compound & case & method & remark & result \\
\hline
(21-30)-oriented 180° domain wall in BN with the wurtzite structure & IDB* inversion domain boundary, kinks every 2½ unit cells, wall step by motion of these kinks & DFT-PBEsol & not checked against measurements & domain wall energy per unit area 928.2 mJ/m²; Peierls barrier of the domain wall per unit area 618.1 mJ/m²; polarization change from one side of the DW to the other 426.7 μC/cm2 \\
the 180° domain wall on (10-10) in wurtzite GaP & the zigzag inversion boundary IDB*, at +3% biaxial strain across the polar axis & DFT (r2SCAN) & not checked against measurements & domain wall energy per unit area 196.4 mJ/m²; Peierls barrier of the domain wall per unit area 463.8 mJ/m²; polarization change from one side of the DW to the other 178.7 μC/cm2 \\
(110)-oriented 180° domain boundary in polar orthorhombic ZrO2, space group Pca2_1 & with the tetragonal pattern kept and the polar layers shifted by half a cell & LDA on r2SCAN+rVV10 geometries & not checked against measurements & domain wall energy per unit area 345.7 mJ/m²; wall-migration barrier for the entire wall advancing one step, each O staying in its own cation tetrahedron 12.1 mJ/m² \\
(11-20)-oriented 180° domain wall in ZnO with the wurtzite structure & armchair polarity-inversion boundary at +3% biaxial strain across the c axis & r2SCAN+rVV10 & not checked against measurements & domain wall energy per unit area 165.1 mJ/m²; Peierls barrier of the domain wall per unit area 81.4 mJ/m²; Ec for barrierless motion of the whole domain wall (0 K) 11 MV/cm; polarization change from one side of the DW to the other 143.5 μC/cm2 \\
the 180° domain wall on (11-20) in wurtzite AlN & the armchair inversion boundary, at -4% biaxial strain across the polar axis & HSE06 on r2SCAN+rVV10 geometries & not checked against measurements & domain wall energy per unit area 347.6 mJ/m²; Peierls barrier of the domain wall per unit area 455.1 mJ/m² \\
(100)-oriented 180° domain boundary in polar orthorhombic Hf0.5Zr0.5O2, space group Pca2_1 & with the tetragonal pattern reversed and the polar layers in register, cations ordered in planes that alternate along c, at -3% biaxial strain across the polar axis & DFT-PBEsol & not checked against measurements & domain wall energy per unit area 105 mJ/m²; domain-wall propagation barrier for one step of the whole wall, O crossing the cation plane 61.9 mJ/m²; change in polarisation across the wall, with O crossing the cation plane 130.2 μC/cm2 \\
(100)-oriented 180° domain boundary in polar orthorhombic Hf0.75Zr0.25O2, space group Pca2_1 & with the tetragonal pattern kept and the polar layers shifted by half a cell, cations ordered with one Zr in each 12-atom cell & HSE06 on r2SCAN+rVV10 geometries & not checked against measurements & domain wall energy per unit area 369.1 mJ/m² \\
(21-30)-oriented 180° domain wall in InN with the wurtzite structure & IDB* inversion domain boundary, kinks every 2½ unit cells, wall step by motion of these kinks, biaxial strain of -2% normal to the c axis & DFT-PBEsol & not checked against measurements; one structure has almost no gap & domain wall energy per unit area 262.3 mJ/m²; Peierls barrier of the domain wall per unit area 167.4 mJ/m² \\
(10-10)-oriented 180° domain wall in Al0.833Mg0.083Zr0.083N with the wurtzite structure & zigzag IDB*, single disorder realization, 216 sites & LDA on r2SCAN+rVV10 geometries & not checked against measurements & domain wall energy per unit area 211 mJ/m² \\
the 180° domain wall on (10-10) in wurtzite CuI & the zigzag inversion boundary IDB*, at +3% biaxial strain across the polar axis & LDA on r2SCAN+rVV10 geometries & not checked against measurements & domain wall energy per unit area 51.5 mJ/m²; Peierls barrier of the domain wall per unit area 130.6 mJ/m² \\
the 180° domain wall on (21-30) in wurtzite GaN & an IDB* with a kink every 2½ cells, whose step moves those kinks, at +5% biaxial strain across the polar axis & HSE06 on r2SCAN+rVV10 geometries & not checked against measurements & domain wall energy per unit area 260.4 mJ/m²; Peierls barrier of the domain wall per unit area 150.2 mJ/m² \\
LiTaO3 (space group R3c), 180° domain boundary on (10-10) & X wall, +2% biaxial strain perpendicular to the polar axis & DFT-PBEsol & not checked against measurements & domain wall energy per unit area 66.3 mJ/m²; Peierls barrier of the domain wall per unit area 8.2 mJ/m²; polarization change from one side of the DW to the other 109.6 μC/cm2 \\
(010)-oriented 180° domain boundary in polar orthorhombic HfO2, space group Pca2_1 & reversed tetragonal pattern, in-register polar layers, locally Pbca, under -2% biaxial strain across the polar axis & DFT (r2SCAN) & not checked against measurements & domain wall energy per unit area -69.7 mJ/m²; wall-migration barrier for the entire wall advancing one step, each O staying in its own cation tetrahedron 505.1 mJ/m²; ΔP across the domain wall with O confined to its cation tetrahedron 117.5 μC/cm2 \\
(010)-oriented 180° domain boundary in polar orthorhombic Hf0.625Zr0.375O2, space group Pca2_1 & wall type with switched tetragonal distortion and zero relative shift of the polar layers, equivalent locally to Pbca, one random distribution of the cations, 168 sites in the model & r2SCAN+rVV10 & not checked against measurements & domain wall energy per unit area -34 mJ/m²; mean barrier for the wall to move one step, held flat (with oxygen staying in its cation tetrahedron) 612 mJ/m² \\
180° domain wall on the (110) plane in tetragonal PbTiO3 & under -2% biaxial strain in the plane normal to the polar axis & DFT (r2SCAN) & not checked against measurements & domain wall energy per unit area 281.5 mJ/m²; Peierls barrier of the domain wall per unit area 565.1 mJ/m²; polarization change from one side of the DW to the other 254.0 μC/cm2 \\
(10-10)-oriented 180° domain wall in Al0.667Mg0.167Si0.167N with the wurtzite structure & zigzag IDB*, single disorder realization, 216 sites & HSE06 on r2SCAN+rVV10 geometries & not checked against measurements & domain wall energy per unit area 214 mJ/m²; mean domain-wall motion barrier (rigid planar wall, one step) 599 mJ/m² \\
the 180° domain wall on (11-20) in wurtzite ZnS & the armchair inversion boundary & r2SCAN+rVV10 & not checked against measurements & domain wall energy per unit area 200.7 mJ/m²; Peierls barrier of the domain wall per unit area 134.1 mJ/m²; Ec for barrierless motion of the whole domain wall (0 K) 22 MV/cm; polarization change from one side of the DW to the other 128.5 μC/cm2 \\
(31-40)-oriented 180° domain wall in CdS with the wurtzite structure & IDB* inversion domain boundary, kinks every 3½ unit cells, wall step by motion of these kinks, biaxial strain of +3% normal to the c axis & r2SCAN+rVV10 & not checked against measurements & domain wall energy per unit area 99.3 mJ/m²; Peierls barrier of the domain wall per unit area 31.8 mJ/m²; Ec for barrierless motion of the whole domain wall (0 K) 13 MV/cm; polarization change from one side of the DW to the other 93.7 μC/cm2 \\
(21-30)-oriented 180° domain wall in Al0.630Sc0.370N with the wurtzite structure & an IDB* broken by a kink at every 2.5 cells, which steps forward by shifting these kinks along, for one random draw of 216 sites with no configurational averaging & PBEsol on r2SCAN+rVV10 geometries & not checked against measurements & domain wall energy per unit area 180 mJ/m² \\
(31-40)-oriented 180° domain wall in CdSe with the wurtzite structure & IDB* inversion domain boundary, kinks every 3½ unit cells, wall step by motion of these kinks, biaxial strain of +3% normal to the c axis & r2SCAN+rVV10 & not checked against measurements & domain wall energy per unit area 89.1 mJ/m²; Peierls barrier of the domain wall per unit area 33.1 mJ/m²; Ec for barrierless motion of the whole domain wall (0 K) 15 MV/cm; polarization change from one side of the DW to the other 88.8 μC/cm2 \\
the 180° domain wall on (11-20) in wurtzite Al0.792Sc0.208N & the armchair inversion boundary, one random arrangement of 240 sites & r2SCAN+rVV10 & not checked against measurements & domain wall energy per unit area 259 mJ/m²; mean domain-wall motion barrier (rigid planar wall, one step) 220 mJ/m² \\
(10-10)-oriented 180° domain wall in LiI with the wurtzite structure & (10-10) inversion domain boundary, IDB* structure, εxx = εyy = -3% with z ∥ c & DFT-PBEsol & not checked against measurements & domain wall energy per unit area 30.2 mJ/m²; Peierls barrier of the domain wall per unit area 79.4 mJ/m²; polarization change from one side of the DW to the other 49.8 μC/cm2 \\
180° domain wall on the (100) plane in tetragonal PbTi0.500Hf0.500O3 & one random 180-site configuration & LDA on r2SCAN+rVV10 geometries & not checked against measurements & domain wall energy per unit area 85 mJ/m² \\
(10-10)-oriented 180° domain wall in Al0.833Mg0.083Si0.083N with the wurtzite structure & zigzag IDB*, single disorder realization, 216 sites & HSE06 on r2SCAN+rVV10 geometries & not checked against measurements & domain wall energy per unit area 255 mJ/m²; mean domain-wall motion barrier (rigid planar wall, one step) 528 mJ/m² \\
the 180° domain wall on (11-20) in wurtzite Al0.792B0.208N & the armchair inversion boundary, one random arrangement of 240 sites & r2SCAN on r2SCAN+rVV10 geometries & not checked against measurements; a lower form on the path isn't counted & domain wall energy per unit area 337 mJ/m² \\
(21-30)-oriented 180° domain wall in Al0.417Ga0.583N with the wurtzite structure & an IDB* broken by a kink at every 2.5 cells, which steps forward by shifting these kinks along, for one random draw of 216 sites with no configurational averaging & r2SCAN on r2SCAN+rVV10 geometries & not checked against measurements & domain wall energy per unit area 350 mJ/m² \\
(21-30)-oriented 180° domain wall in SiC with the wurtzite structure & IDB* inversion domain boundary, kinks every 2½ unit cells, wall step by motion of these kinks, biaxial strain of -2% normal to the c axis & HSE06 on r2SCAN+rVV10 geometries & not checked against measurements & domain wall energy per unit area 601.8 mJ/m²; Peierls barrier of the domain wall per unit area 432.5 mJ/m² \\
the 180° domain wall on (11-20) in wurtzite Al0.500Mg0.250Zr0.250N & the armchair inversion boundary, one random arrangement of 240 sites & r2SCAN on r2SCAN+rVV10 geometries & not checked against measurements; the walls aren't all flat & domain wall energy per unit area 168 mJ/m²; mean domain-wall motion barrier (rigid planar wall, one step) 106 mJ/m² \\
(21-30)-oriented 180° domain wall in Al0.667Ga0.333N with the wurtzite structure & an IDB* broken by a kink at every 2.5 cells, which steps forward by shifting these kinks along, for one random draw of 216 sites with no configurational averaging & PBEsol on r2SCAN+rVV10 geometries & not checked against measurements & domain wall energy per unit area 325 mJ/m² \\
(10-10)-oriented 180° domain wall in Al0.667Yb0.333N with the wurtzite structure & zigzag IDB*, single disorder realization, 216 sites & r2SCAN on r2SCAN+rVV10 geometries & not checked against measurements & domain wall energy per unit area 147 mJ/m²; mean domain-wall motion barrier (rigid planar wall, one step) 372 mJ/m² \\
the 180° domain wall on (10-10) in wurtzite CuBr & the zigzag inversion boundary IDB*, at +3% biaxial strain across the polar axis & DFT-PBEsol & not checked against measurements & domain wall energy per unit area 7.6 mJ/m²; Peierls barrier of the domain wall per unit area 81.8 mJ/m²; polarization change from one side of the DW to the other 54.2 μC/cm2 \\
(010)-oriented 180° domain boundary in polar orthorhombic Zr0.944Ti0.056O2, space group Pca2_1 & tetragonal mode unchanged in sign across the wall, no offset between polar layers, one random occupation of a 216-site cell & r2SCAN+rVV10 & not checked against measurements; the walls aren't all flat & domain wall energy per unit area 249 mJ/m² \\